First-principles data

Compound, Space group, System, Method, Remark, Result
α-quartz SiO2, P3221, "Al on Si's site next to interstitial Cu, charge -1, spin 1/2, about C2 symmetry, nucleus: O with 2 Si at 1.61 to 1.62 Å, 3.36 Å from the atom with the most spin, mean of 2 alike", PBEsol on HSE06 geometries, this charge is never the stable one, ¹⁷O hyperfine coupling (Axx + Ayy + Azz)/3 -8.11 MHz; electron–nuclear dipolar coupling constant T for ¹⁷O (A∥ = A_iso + 2T) -0.70 MHz; eQV_zz/h at the ¹⁷O nucleus -5.25 MHz; Voronoi spin population of the atom 0.011 electrons
indium gallium zinc oxide (InGaZnO4), P2/m, "Si–Zn complex (Si_{Ga}–Zn_{Ga}), Ga and Zn ordered in rows, charge +1, spin 1/2, about C1 symmetry, nucleus: O with 1 Ga at 1.94 Å and 2 Zn at 2.06 to 2.15 Å, with the most spin", DD-PBE0 on HSE06 geometries, -, ¹⁷O hyperfine coupling (Axx + Ayy + Azz)/3 -52.0 MHz; electron–nuclear dipolar coupling constant T for ¹⁷O (A∥ = A_iso + 2T) -121 MHz; eQV_zz/h at the ¹⁷O nucleus -12.3 MHz; Voronoi spin population of the atom 0.793 electrons
β-gallium sesquioxide, -, "Cu replacing Ga (Cu_{Ga}), charge -1, spin 1/2, on the Ga site with 6 O at a mean 2.00 Å, about C1 symmetry, nucleus: O with 3 Ga at 1.85 to 2.07 Å and 1 Cu at 1.99 Å, 1.99 Å from the atom with the most spin", PBEsol on HSE06 geometries, -, ¹⁷O hyperfine coupling (Axx + Ayy + Azz)/3 -42.5 MHz; electron–nuclear dipolar coupling constant T for ¹⁷O (A∥ = A_iso + 2T) -16.8 MHz; eQV_zz/h at the ¹⁷O nucleus -2.21 MHz; Voronoi spin population of the atom 0.102 electrons
monoclinic HfO2, P21/c, "Mo on Hf's site, charge -2, spin 1, about C1 symmetry, nucleus: O with 2 Hf at 2.01 to 2.03 Å and 1 Mo at 2.06 Å, 2.06 Å from the atom with the most spin", PBEsol on HSE06 geometries, this charge is never the stable one, ¹⁷O hyperfine coupling (Axx + Ayy + Azz)/3 1.08 MHz; electron–nuclear dipolar coupling constant T for ¹⁷O (A∥ = A_iso + 2T) 3.04 MHz; eQV_zz/h at the ¹⁷O nucleus 1.35 MHz; Voronoi spin population of the atom 0.087 electrons
sapphire (aluminum(III) oxide), -, "Fe replacing Al (Fe_{Al}), charge -1, spin 2, about C1 symmetry, nucleus: O with 3 Al at 1.82 to 1.94 Å and 1 Fe at 1.95 Å, 1.95 Å from the atom with the most spin", r2SCAN on HSE06 geometries, in a test radical the isotropic part was over 25% off the all-electron value, ¹⁷O hyperfine coupling (Axx + Ayy + Azz)/3 -11.5 MHz; electron–nuclear dipolar coupling constant T for ¹⁷O (A∥ = A_iso + 2T) -1.96 MHz
rock-salt magnesium monoxide, -, "H–H complex (H_{i}–H_{i}), charge -1, spin 1/2, about D2h symmetry, nucleus: O with 4 Mg at 1.90 to 2.04 Å and 2 H at 2.02 Å, 2.02 Å from the atom with the most spin, mean of 2 alike", PBEsol on HSE06 geometries, this charge is never the stable one, ¹⁷O hyperfine coupling (Axx + Ayy + Azz)/3 5.60 MHz; electron–nuclear dipolar coupling constant T for ¹⁷O (A∥ = A_iso + 2T) -6.42 MHz; eQV_zz/h at the ¹⁷O nucleus 2.96 MHz; Voronoi spin population of the atom 0.036 electrons
monoclinic ZrO2, P21/c, "interstitial C, charge +1, spin 1/2, about C1 symmetry, nucleus: O with 1 C at 1.40 Å and 3 Zr at 2.18 to 2.35 Å, 1.4 Å from the atom with the most spin", r2SCAN on HSE06 geometries, this charge is never the stable one; in a test radical the isotropic part was over 25% off the all-electron value, ¹⁷O hyperfine coupling (Axx + Ayy + Azz)/3 -21.7 MHz; electron–nuclear dipolar coupling constant T for ¹⁷O (A∥ = A_iso + 2T) -13.8 MHz
zircon-type hafnium(IV) silicate, -, "missing Hf atom (V_{Hf}), charge -3, spin 1/2, about Cs symmetry, nucleus: O with 1 Si at 1.63 Å and 2 Hf at 2.11 to 2.31 Å, 2.84 Å from the atom with the most spin, mean of 2 alike", hybrid DFT (HSE06), this charge is never the stable one, ¹⁷O hyperfine coupling (Axx + Ayy + Azz)/3 -4.02 MHz; electron–nuclear dipolar coupling constant T for ¹⁷O (A∥ = A_iso + 2T) -3.70 MHz; eQV_zz/h at the ¹⁷O nucleus 3.05 MHz; electric field gradient asymmetry parameter 0.89; Voronoi spin population of the atom 0.019 electrons; s-projected spin magnetization within the atom's PAW sphere 0.001 electrons
β-trisilicon tetranitride, -, "O replacing N (O_{N}), charge -2, spin 1/2, on the N site with 3 Si at a mean 1.74 Å, about C1 symmetry, nucleus: O with 2 Si at 1.65 to 1.68 Å, part of the defect, 1.65 Å from the atom with the most spin", PBEsol on HSE06 geometries, this charge is never the stable one, ¹⁷O hyperfine coupling (Axx + Ayy + Azz)/3 -2.42 MHz; electron–nuclear dipolar coupling constant T for ¹⁷O (A∥ = A_iso + 2T) -7.67 MHz; eQV_zz/h at the ¹⁷O nucleus -2.59 MHz; Voronoi spin population of the atom 0.050 electrons
bixbyite diindium trioxide, -, "vacancy–H complex (V_{In}–H_{i}), charge -1, spin 1/2, on the In site with 6 O at a mean 2.19 Å, about C1 symmetry, nucleus: O with 1 H at 2.05 Å and 3 In at 2.14 to 2.15 Å, 2.98 Å from the atom with the most spin", r2SCAN on HSE06 geometries, this charge is never the stable one; in a test radical the isotropic part was over 25% off the all-electron value, ¹⁷O hyperfine coupling (Axx + Ayy + Azz)/3 -7.25 MHz; electron–nuclear dipolar coupling constant T for ¹⁷O (A∥ = A_iso + 2T) -7.67 MHz
rutile (titanium(IV) oxide), -, "interstitial H atom (H_{i}), charge 0, spin 1/2, about C1 symmetry, nucleus: O with 3 Ti at 1.88 to 1.98 Å, 1.98 Å from the atom with the most spin", r2SCAN on HSE06 geometries, in a test radical the isotropic part was over 25% off the all-electron value, ¹⁷O hyperfine coupling (Axx + Ayy + Azz)/3 4.66 MHz; electron–nuclear dipolar coupling constant T for ¹⁷O (A∥ = A_iso + 2T) -2.72 MHz
disilicon dinitride oxide (Si2N2O), Cmc21, "C–C complex (C_{N}–C_{N}), charge +1, spin 1/2, about C1 symmetry, nucleus: O with 2 Si at 1.61 to 1.63 Å, 2.82 Å from the atom with the most spin", DD-PBE0 on HSE06 geometries, this charge is never the stable one, ¹⁷O hyperfine coupling (Axx + Ayy + Azz)/3 -2.01 MHz; electron–nuclear dipolar coupling constant T for ¹⁷O (A∥ = A_iso + 2T) -3.83 MHz; eQV_zz/h at the ¹⁷O nucleus -5.13 MHz; Voronoi spin population of the atom 0.019 electrons
alpha-quartz GeO2, P3121, "F on O's site, charge 0, spin 1/2, about C1 symmetry, nucleus: O with 2 Ge at 1.73 to 1.76 Å, 3.42 Å from the atom with the most spin", r2SCAN on HSE06 geometries, this charge is never the stable one; in a test radical the isotropic part was over 25% off the all-electron value, ¹⁷O hyperfine coupling (Axx + Ayy + Azz)/3 -17.9 MHz; electron–nuclear dipolar coupling constant T for ¹⁷O (A∥ = A_iso + 2T) -0.88 MHz
wurtzite zinc monoxide, P63mc, "Li–vacancy complex (Li_{Zn}–V_{Zn}), charge -2, spin 1/2, about C1 symmetry, nucleus: O with 4 Zn at 1.97 to 1.99 Å, 3.01 Å from the atom with the most spin", DD-PBE0 on HSE06 geometries, -, ¹⁷O hyperfine coupling (Axx + Ayy + Azz)/3 -3.46 MHz; electron–nuclear dipolar coupling constant T for ¹⁷O (A∥ = A_iso + 2T) -3.97 MHz; eQV_zz/h at the ¹⁷O nucleus 0.24 MHz; Voronoi spin population of the atom 0.020 electrons
rutile SnO2, P42/mnm, "Mg on Sn's site, charge 0, spin 1, about C2v symmetry, nucleus: O with 2 Sn at 2.03 Å and 1 Mg at 2.07 Å, 2.89 Å from the atom with the most spin, mean of 2 alike", PBEsol on HSE06 geometries, not a gapped ground state in this method, ¹⁷O hyperfine coupling (Axx + Ayy + Azz)/3 -1.51 MHz; electron–nuclear dipolar coupling constant T for ¹⁷O (A∥ = A_iso + 2T) -5.86 MHz; eQV_zz/h at the ¹⁷O nucleus 4.37 MHz; Voronoi spin population of the atom 0.091 electrons